Calculated properties

r2SCAN+rVV10 gives Ca2CdO3 (calcium cadmium oxide) in I4/mmm, No. 139 a K0 of 129 GPa. r2SCAN+rVV10 predicts that CsRbCu4F12 (cesium rubidium copper fluoride) in Pmn2_1, No. 31 has a K0 of 41 GPa. r2SCAN+rVV10 predicts that ZnMn3Te4 in P-3m1 has a K0 of 22 GPa. r²SCAN gives ZrTi3Nb2Mn12 intermetallic in P-62m, No. 189 a K0 of 92 GPa. r2SCAN+rVV10 gives Rb2La6SnGeTe6 in Fm-3m, No. 225 a K0 of 48 GPa. r²SCAN gives Co6C9H14Se6 in Cm a K0 of 16 GPa. r²SCAN gives NbTcP2 (niobium technetium phosphide) in P-6m2, No. 187 a K0 of 211 GPa. r²SCAN gives Ca2Sn intermetallic in P-62m, No. 189 a K0 of 36 GPa. r²SCAN predicts that Fe2OsAl in P42/mmc has a K0 of 209 GPa. r²SCAN predicts that Ni3MoO6 in R3 has a K0 of 176 GPa. r²SCAN gives TlRuO3 (thallium ruthenium oxide) in R-3, No. 148 a K0 of 33 GPa. GGA-PBEsol gives YCr6Sn2Ge4 (yttrium chromium tin germanide) in P6/mmm, No. 191 a K0 of 168 GPa. r2SCAN+rVV10 predicts that Nb4S5 (niobium sulfide) in Cmc2_1, No. 36 has a K0 of 123 GPa. r²SCAN predicts that Os6PtB7 (osmium platinum boride) in P-6m2, No. 187 has a K0 of 356 GPa. r²SCAN predicts that FeGaAl intermetallic in Cm, No. 8 has a K0 of 120 GPa. r²SCAN gives MnFe3 intermetallic in Fm-3m, No. 225 a K0 of 145 GPa.